Sc2SeS (R-3m)
functional: r2SCAN
D(E) averaged from about 0.2 eV below to about 0.2 eV above E_F: 0.488 states/eV per atom
average v_F: 4.058 10⁵ m/s